Simulation summary

orthorhombic BaGdLiO3 in Cmcm, #63; DFT-r2SCAN; gap slope with pressure -9.0 meV/GPa; computed gap slope with log volume 0.84 eV; computed least direct gap slope with log volume 0.70 eV; log moment slope with log volume 0.02; hydrostatic bulk modulus 93.6 GPa
monoclinic I4InLi in P21/c, #14; r2SCAN+rVV10; gap slope with pressure -138 meV/GPa; computed gap slope with log volume 1.60 eV; computed least direct gap slope with log volume 1.60 eV; hydrostatic bulk modulus 11.6 GPa
hexagonal Cs3H9Mn2 in P63/mmc, #194; DFT-r2SCAN; gap slope with pressure -67.9 meV/GPa; computed gap slope with log volume 0.86 eV; computed least direct gap slope with log volume 0.58 eV; log moment slope with log volume 0.07; hydrostatic bulk modulus 12.6 GPa
tetragonal CuOTeY in P4/nmm, #129; DFT-r2SCAN; gap slope with pressure 19.0 meV/GPa; computed gap slope with log volume -1.52 eV; hydrostatic bulk modulus 80.3 GPa
Ag2GeO3 in Cmc21; DFT-r2SCAN; gap slope with pressure -13.9 meV/GPa; computed gap slope with log volume 1.05 eV; computed least direct gap slope with log volume 1.37 eV; hydrostatic bulk modulus 75.3 GPa
nickelaustinite (AsCaHNiO5); r2SCAN+U; gap slope with pressure -2.8 meV/GPa; computed gap slope with log volume 0.29 eV; computed least direct gap slope with log volume 0.34 eV; log moment slope with log volume -0.01; hydrostatic bulk modulus 101 GPa
triclinic Al4O9Sr3 in P-1, #2; DFT-r2SCAN; gap slope with pressure 39.3 meV/GPa; computed gap slope with log volume -3.53 eV; computed least direct gap slope with log volume -3.69 eV; hydrostatic bulk modulus 89.8 GPa
monoclinic FPS3 in Pc, #7; r2SCAN+rVV10; gap slope with pressure -143 meV/GPa; computed gap slope with log volume 1.65 eV; computed least direct gap slope with log volume 1.53 eV; hydrostatic bulk modulus 11.5 GPa
monoclinic Al2O3 in C2/m, #12; DFT-r2SCAN; gap slope with pressure 56.5 meV/GPa; computed gap slope with log volume -7.99 eV; computed least direct gap slope with log volume -7.99 eV; hydrostatic bulk modulus 141 GPa; vs experimental value: Al2O3 (phase not stated): bulk modulus 254.4 GPa (298 K, crystalline)
trigonal CEr2N2O2 in P-3m1, #164; DFT-r2SCAN (remark: 4f levels left out); gap slope with pressure 13.6 meV/GPa; computed gap slope with log volume -1.90 eV; computed least direct gap slope with log volume -2.10 eV; hydrostatic bulk modulus 140 GPa
KNaPtP2 in Cmcm; DFT-r2SCAN; gap slope with pressure -242 meV/GPa; computed gap slope with log volume 7.42 eV; computed least direct gap slope with log volume 5.12 eV; hydrostatic bulk modulus 30.7 GPa
Sr2CaSe3 in Immm; r2SCAN+rVV10; gap slope with pressure -44.7 meV/GPa; computed gap slope with log volume 2.18 eV; computed least direct gap slope with log volume 1.47 eV; hydrostatic bulk modulus 48.7 GPa
monoclinic ErLaS3 in P21/m, #11; DFT-r2SCAN (remark: 4f levels left out); gap slope with pressure -38.0 meV/GPa; computed gap slope with log volume 3.02 eV; computed least direct gap slope with log volume 3.02 eV; hydrostatic bulk modulus 79.5 GPa
orthorhombic AlO4VZn in Imma, #74; r2SCAN+U; gap slope with pressure -0.9 meV/GPa; computed gap slope with log volume 0.18 eV; computed least direct gap slope with log volume 0.37 eV; log moment slope with log volume 0.14; hydrostatic bulk modulus 198 GPa
hexagonal NaS7SiY3 in P63, #173; DFT-r2SCAN; gap slope with pressure -49.9 meV/GPa; computed gap slope with log volume 3.36 eV; computed least direct gap slope with log volume 2.87 eV; hydrostatic bulk modulus 67.2 GPa
Cu2ZrTeSe2 in C2/m; DFT-r2SCAN; gap slope with pressure -40.6 meV/GPa; computed gap slope with log volume 2.17 eV; computed least direct gap slope with log volume 1.53 eV; hydrostatic bulk modulus 53.4 GPa
tetragonal CaOSrTe in P4/nmm, #129; DFT-r2SCAN; gap slope with pressure -61.7 meV/GPa; computed gap slope with log volume 3.07 eV; computed least direct gap slope with log volume 3.07 eV; hydrostatic bulk modulus 49.7 GPa
rhombohedral B6Ba2MgO12 in R-3, #148; DFT-r2SCAN; gap slope with pressure 98.5 meV/GPa; computed gap slope with log volume -6.12 eV; hydrostatic bulk modulus 62.1 GPa
rhombohedral BaCa2O8V2 in R-3, #148; DFT-r2SCAN; gap slope with pressure 8.1 meV/GPa; computed gap slope with log volume -0.72 eV; computed least direct gap slope with log volume -0.86 eV; hydrostatic bulk modulus 88.7 GPa
tetragonal ordered Mg0.25Cd0.25Zn0.5O in I-42m, #121; DFT-r2SCAN; gap slope with pressure 9.0 meV/GPa; computed gap slope with log volume -1.18 eV; computed least direct gap slope with log volume -1.18 eV; hydrostatic bulk modulus 131 GPa
BaVS3 in Cc; DFT-r2SCAN; gap slope with pressure -77.6 meV/GPa; computed gap slope with log volume 2.67 eV; computed least direct gap slope with log volume 2.67 eV; log moment slope with log volume 0.35; hydrostatic bulk modulus 34.4 GPa
cubic AlCoMnTa in F-43m, #216; DFT-r2SCAN; gap slope with pressure 5.4 meV/GPa; computed gap slope with log volume -1.23 eV; computed least direct gap slope with log volume -0.49 eV; hydrostatic bulk modulus 228 GPa
Ca2CoSi2O7 in P-421m; r2SCAN+U; gap slope with pressure 0.2 meV/GPa; computed gap slope with log volume -0.02 eV; computed least direct gap slope with log volume 0.06 eV; log moment slope with log volume 0.02; hydrostatic bulk modulus 96.7 GPa
MgSc2HfS6 in R3; DFT-r2SCAN; gap slope with pressure -18.3 meV/GPa; computed gap slope with log volume 1.54 eV; computed least direct gap slope with log volume 1.15 eV; hydrostatic bulk modulus 84.1 GPa